DFT results

Si(111), with one H on each top Si atom, etch step (*Si)GeH2(OH) + H2O(g) → *SiH + GeH2(OH)2(g) (H2O breaking the last Ge-Si back bond), 1.15 nm² cell; r2SCAN+rVV10 (remark: the reference surface relaxed to a lower form); Ge-O distance at the transition state (a bond that the reaction forms): 1.99 Å; Si-H distance at the transition state (a bond that the reaction forms): 2.13 Å; scissile O–H bond length in the transition structure: 1.05 Å; scissile Ge–Si bond length in the transition structure: 3.11 Å